Ti<sub>2</sub>Ru<sub>5</sub>GaB<sub>2</sub> (P4/mbm) by r2SCAN => reflectance at 450 nm 53 %, reflectance at 550 nm 53 %, reflectance at 633 nm 55 %, reflectance at 650 nm 54 %
CaZrPt<sub>2</sub>As<sub>2</sub> (P6<sub>3</sub>/mmc) by r2SCAN => reflectance at 450 nm 40 %, reflectance at 550 nm 33 %, reflectance at 633 nm 36 %, reflectance at 650 nm 35 %
Sr<sub>2</sub>Pd<sub>3</sub>AuBi<sub>4</sub> (P-4m2) by r2SCAN+rVV10 => reflectance at 450 nm 41 %, reflectance at 550 nm 42 %, reflectance at 633 nm 51 %, reflectance at 650 nm 53 %
Pd<sub>3</sub>In<sub>8</sub>Ga (Pm-3m) by r2SCAN => reflectance at 450 nm 75 %, reflectance at 550 nm 73 %, reflectance at 633 nm 71 %, reflectance at 650 nm 70 %
InSn<sub>5</sub> (Cmmm) by r2SCAN => reflectance at 450 nm 87 %, reflectance at 550 nm 87 %, reflectance at 633 nm 84 %, reflectance at 650 nm 83 %
CaCoGa<sub>4</sub> (Pmma) by r2SCAN => reflectance at 450 nm 57 %, reflectance at 550 nm 60 %, reflectance at 633 nm 61 %, reflectance at 650 nm 60 %
Mg<sub>3</sub>Cu (Pnma) by r2SCAN => reflectance at 450 nm 84 %, reflectance at 550 nm 84 %, reflectance at 633 nm 85 %, reflectance at 650 nm 85 %
ScCo<sub>8</sub> (I4/mmm) by r2SCAN => reflectance at 450 nm 57 %, reflectance at 550 nm 58 %, reflectance at 633 nm 61 %, reflectance at 650 nm 62 %
Chevrel phase ErMo<sub>6</sub>S<sub>8</sub> by r2SCAN => reflectance at 450 nm 39 %, reflectance at 550 nm 46 %, reflectance at 633 nm 46 %, reflectance at 650 nm 45 %
PdGe2 (Pnnm) by r2SCAN => reflectance at 450 nm 57 %, reflectance at 550 nm 54 %, reflectance at 633 nm 49 %, reflectance at 650 nm 49 %
MgCuSn (F-43m) by r2SCAN => reflectance at 450 nm 47 %, reflectance at 550 nm 21 %, reflectance at 633 nm 52 %, reflectance at 650 nm 66 %
ordered Ba<sub>0.5</sub>Ca<sub>0.5</sub>Zn<sub>2</sub> (Immm) by r2SCAN => reflectance at 450 nm 56 %, reflectance at 550 nm 70 %, reflectance at 633 nm 72 %, reflectance at 650 nm 73 %